Simulation summary

Crystal & Space group & Method & Result \\
\hline
Sr2MnSn2O8 & #12 & r²SCAN with spin–orbit coupling & Mn orbital moment for magnetization along [0.89 0.03 1] -0.014 Bohr magnetons \\
CoNi2 & Pnma & r²SCAN with spin–orbit coupling & orbital moment μL of Co for spins parallel to the a axis 0.079 Bohr magnetons \\
BaFe2P2 & I4/mmm & r²SCAN with spin–orbit coupling & local orbital moment on Fe for spin quantisation along the c axis 0.050 Bohr magnetons; Fe orbital moment for magnetization along [110] 0.058 Bohr magnetons \\
Mn2Fe4Ge2C & #69 & r²SCAN with spin–orbit coupling & orbital moment μL of Mn for spins parallel to the a axis 0.021 Bohr magnetons; orbital moment μL of C for spins parallel to the a axis -0.006 Bohr magnetons; m_orb(Mn) for M ∥ b 0.012 Bohr magnetons \\
ScCo4Al3 & #123 & r²SCAN with spin–orbit coupling & Co orbital moment for magnetization along [1 −1 0] 0.029 Bohr magnetons; local orbital moment on Co for spin quantisation along the c axis 0.033 Bohr magnetons \\
Y3FeIn2Al3 & P-62m & r²SCAN with spin–orbit coupling & Y orbital moment for magnetization along [120] -0.005 Bohr magnetons; Fe orbital moment for magnetization along [120] 0.053 Bohr magnetons \\
LiGdSe2 & #166 & r²SCAN with spin–orbit coupling & Gd orbital moment for magnetization along [1 2 −3] 0.019 Bohr magnetons; Gd orbital moment for magnetization along [0.50 1 0.02] 0.019 Bohr magnetons \\
V3CrIn2C2 & #156 & r²SCAN with spin–orbit coupling & local orbital moment on Cr for spin quantisation along the c axis -0.009 Bohr magnetons; orbital moment μL of Cr for spins parallel to the a axis -0.012 Bohr magnetons \\
Ce2Fe17C3 & #166 & r²SCAN with spin–orbit coupling & local orbital moment on C for spin quantisation along the c axis -0.006 Bohr magnetons; orbital moment μL of C for spins parallel to the a axis -0.006 Bohr magnetons \\
V2Co3Si & #194 & r²SCAN with spin–orbit coupling & local orbital moment on Co for spin quantisation along the c axis 0.038 Bohr magnetons \\
MnRh4CuIn2 & #123 & r²SCAN with spin–orbit coupling & m_orb(Mn) for M ∥ b 0.022 Bohr magnetons; local orbital moment on Mn for spin quantisation along the c axis 0.025 Bohr magnetons \\
MoFe2GaN & #123 & r²SCAN with spin–orbit coupling & local orbital moment on Fe for spin quantisation along the c axis 0.049 Bohr magnetons; local orbital moment on N for spin quantisation along the c axis -0.005 Bohr magnetons \\
Co2NiAl & #119 & r²SCAN with spin–orbit coupling & local orbital moment on Al for spin quantisation along the c axis -0.002 Bohr magnetons; orbital moment μL of Ni for spins parallel to the a axis 0.030 Bohr magnetons; orbital moment μL of Al for spins parallel to the a axis -0.002 Bohr magnetons \\
Ti4MnRh5 & #123 & r²SCAN with spin–orbit coupling & local orbital moment on Mn for spin quantisation along the c axis 0.012 Bohr magnetons; orbital moment μL of Mn for spins parallel to the a axis 0.015 Bohr magnetons \\
Mn2Pt9Al & #123 & r²SCAN with spin–orbit coupling & local orbital moment on Mn for spin quantisation along the c axis 0.022 Bohr magnetons; orbital moment μL of Mn for spins parallel to the a axis 0.025 Bohr magnetons \\
CuMnIn2Te4 & #121 & r²SCAN with spin–orbit coupling & local orbital moment on Mn for spin quantisation along the c axis 0.043 Bohr magnetons; orbital moment μL of Mn for spins parallel to the a axis 0.027 Bohr magnetons \\
Ti3CrRu4 & #123 & r²SCAN with spin–orbit coupling & local orbital moment on Cr for spin quantisation along the c axis -0.013 Bohr magnetons; m_orb(Cr) for M ∥ b -0.007 Bohr magnetons \\
HfZrCoCu & #38 & r²SCAN with spin–orbit coupling & orbital moment μL of Co for spins parallel to the a axis 0.045 Bohr magnetons \\
Sc2CoNi & #123 & r²SCAN with spin–orbit coupling & local orbital moment on Sc for spin quantisation along the c axis -0.007 Bohr magnetons; orbital moment μL of Sc for spins parallel to the a axis -0.006 Bohr magnetons \\
YMn6Sn6 & #191 & r²SCAN with spin–orbit coupling & local orbital moment on Y for spin quantisation along the c axis 0.004 Bohr magnetons; local orbital moment on Mn for spin quantisation along the c axis 0.016 Bohr magnetons; orbital moment μL of Y for spins parallel to the a axis -0.017 Bohr magnetons; orbital moment μL of Mn for spins parallel to the a axis 0.022 Bohr magnetons \\
HfNb3Fe8 & #156 & r²SCAN with spin–orbit coupling & orbital moment μL of Hf for spins parallel to the a axis -0.023 Bohr magnetons \\
YFe3Ge2 & #12 & r²SCAN with spin–orbit coupling & Y orbital moment for magnetization along [1 0 0.71] -0.014 Bohr magnetons; Y orbital moment for magnetization along [0.01 0 1] -0.005 Bohr magnetons \\
Zr2CrAl3 & #194 & r²SCAN with spin–orbit coupling & local orbital moment on Zr for spin quantisation along the c axis -0.015 Bohr magnetons; orbital moment μL of Zr for spins parallel to the a axis -0.015 Bohr magnetons; orbital moment μL of Cr for spins parallel to the a axis -0.018 Bohr magnetons \\
BaFe2AsP & #107 & r²SCAN with spin–orbit coupling & Fe orbital moment for magnetization along [1 −1 0] 0.061 Bohr magnetons; local orbital moment on Fe for spin quantisation along the c axis 0.061 Bohr magnetons \\